1. ordered Hf<sub>0.5</sub>Ti<sub>0.5</sub>In<sub>0.5</sub>Al<sub>0.5</sub> in P4mm: PET-OMat-S (machine-learned potential) shear modulus (VRH average) 53.91 GPa, E<sub>VRH</sub> 136.9 GPa, c<sub>11</sub> 178.1 GPa, c<sub>12</sub> 60.59 GPa, c<sub>13</sub> 64.29 GPa, c<sub>33</sub> 158.9 GPa
2. Ba<sub>2</sub>PtAu in R3m: PET-OMat-S (machine-learned potential) shear modulus (VRH average) 7.16 GPa, E<sub>VRH</sub> 18.40 GPa, c<sub>11</sub> 53.61 GPa, c<sub>12</sub> 32.62 GPa, c<sub>13</sub> 0.69 GPa, c<sub>33</sub> 9.60 GPa
3. purple plague (AuAl<sub>2</sub>) in Fm-3m: SevenNet-l3i5 (machine-learned potential) shear modulus (VRH average) 20.96 GPa, E<sub>VRH</sub> 58.88 GPa, c<sub>11</sub> 124.0 GPa, c<sub>12</sub> 92.06 GPa, c<sub>44</sub> 25.17 GPa, ν (Hill average) 0.404
4. ordered Rb<sub>0.5</sub>K<sub>0.5</sub>CuC<sub>2</sub> in Pmmm, superlattice with 2/2 periodicity: PET-OMat-S (machine-learned potential) shear modulus (VRH average) 13.82 GPa, E<sub>VRH</sub> 36.17 GPa, ν (Hill average) 0.308, v<sub>L</sub> (polycrystal) 4.413 km s⁻¹, S-wave velocity of the polycrystalline material 2.323 km s⁻¹, Debye temperature from elastic constants 267.0 K
5. LiTlBr2Cl2 in P21/m, 2 + 2 superlattice: DFT-LDA shear modulus (VRH average) 11.53 GPa, E<sub>VRH</sub> 29.63 GPa, ν (Hill average) 0.285
6. Y<sub>2</sub>MnRh<sub>2</sub> in Immm: PET-OMat-S (machine-learned potential) shear modulus (VRH average) 29.91 GPa, E<sub>VRH</sub> 80.55 GPa, ν (Hill average) 0.347, v<sub>L</sub> (polycrystal) 4.207 km s⁻¹, S-wave velocity of the polycrystalline material 2.039 km s⁻¹, Debye temperature from elastic constants 250.3 K
7. MgLaNdCoCd in Pmmm, 1 + 1 superlattice: PET-OMat-S (machine-learned potential) shear modulus (VRH average) 15.57 GPa, E<sub>VRH</sub> 41.52 GPa, largest normal-mode wavenumber at the simulation cell's Brillouin-zone center 345.9 cm-1, ν (Hill average) 0.333, v<sub>L</sub> (polycrystal) 3.296 km s⁻¹, S-wave velocity of the polycrystalline material 1.649 km s⁻¹
8. In<sub>2</sub>H<sub>2</sub>SeS in P1, superlattice with 1/1 periodicity: PET-OMAD-S+D3(BJ) (machine-learned potential) (remark: doubtful: it relaxed to a cell whose proportions differ from the given one's by over 8%) shear modulus (VRH average) 9.34 GPa, E<sub>VRH</sub> 24.06 GPa, largest normal-mode wavenumber at the simulation cell's Brillouin-zone center 3900 cm-1, ν (Hill average) 0.288
9. SrPdAu<sub>4</sub> in P-6m2: PET-MAD-S 1.6 (machine-learned potential) shear modulus (VRH average) 32.25 GPa, E<sub>VRH</sub> 87.43 GPa, c<sub>11</sub> 130.3 GPa, c<sub>12</sub> 75.51 GPa, c<sub>13</sub> 83.08 GPa, c<sub>33</sub> 175.3 GPa
10. Ti<sub>6</sub>NbMoCu<sub>4</sub> in Pmmm, superlattice with 1/1 periodicity: PET-OMat-S (machine-learned potential) shear modulus (VRH average) 36.44 GPa, E<sub>VRH</sub> 99.71 GPa, ν (Hill average) 0.368, v<sub>L</sub> (polycrystal) 5.144 km s⁻¹, S-wave velocity of the polycrystalline material 2.351 km s⁻¹, Debye temperature from elastic constants 317.6 K
11. Fe<sub>2</sub>RbSe<sub>2</sub> in I4/mmm: PET-OMat-S (machine-learned potential) shear modulus (VRH average) 18.56 GPa, E<sub>VRH</sub> 43.53 GPa, c<sub>11</sub> 40.88 GPa, c<sub>12</sub> 3.69 GPa, c<sub>13</sub> 17.27 GPa, c<sub>33</sub> 46.59 GPa
12. fluorite-type PtAl<sub>2</sub>: SevenNet-l3i5 (machine-learned potential) shear modulus (VRH average) 11.55 GPa, E<sub>VRH</sub> 33.64 GPa, c<sub>11</sub> 137.9 GPa, c<sub>12</sub> 125.3 GPa, c<sub>44</sub> 17.33 GPa, ν (Hill average) 0.457
13. Sr3Ca3SeTeS4 in C2, 2/2 superlattice: PET-OMat-S (machine-learned potential) shear modulus (VRH average) 30.58 GPa, E<sub>VRH</sub> 75.18 GPa, ν (Hill average) 0.229, v<sub>L</sub> (polycrystal) 4.928 km s⁻¹, S-wave velocity of the polycrystalline material 2.921 km s⁻¹, Debye temperature from elastic constants 318.3 K
14. Ca<sub>2</sub>Pt<sub>2</sub>Zn in Immm: PET-OMAD-S (machine-learned potential) shear modulus (VRH average) 36.69 GPa, E<sub>VRH</sub> 96.36 GPa, ν (Hill average) 0.313, v<sub>L</sub> (polycrystal) 3.933 km s⁻¹, S-wave velocity of the polycrystalline material 2.051 km s⁻¹, Debye temperature from elastic constants 250.0 K
15. In2AsP in P4/mmm, 3 + 3 superlattice: MACE-MPA-0 (machine-learned potential) shear modulus (VRH average) 30.66 GPa, E<sub>VRH</sub> 80.34 GPa, ν (Hill average) 0.310, v<sub>L</sub> (polycrystal) 4.222 km s⁻¹, S-wave velocity of the polycrystalline material 2.214 km s⁻¹, Debye temperature from elastic constants 262.0 K
16. Ca<sub>2</sub>PdIrIn in Pmmm, superlattice with 1/1 periodicity: PET-OMAD-S (machine-learned potential) shear modulus (VRH average) 31.85 GPa, E<sub>VRH</sub> 83.85 GPa, ν (Hill average) 0.316, v<sub>L</sub> (polycrystal) 3.984 km s⁻¹, S-wave velocity of the polycrystalline material 2.065 km s⁻¹, Debye temperature from elastic constants 245.8 K